Simulation summary

- Sr4Sn2Si3Ge [Cm, no. 8]: DFT (r2SCAN) mean distance from Ge to its 2 nearest neighbours 2.452 Å, mean distance from Si to its 2 nearest neighbours 2.400 Å